{"formula": "Cu₂Ag₂Ni₃", "sg": "#107", "xc": "EAM (force field)", "K0 [GPa]": 112}
{"formula": "Rh₂CaO₆", "sg": "#162", "xc": "SevenNet-0 (machine-learned potential)", "K0 [GPa]": 84}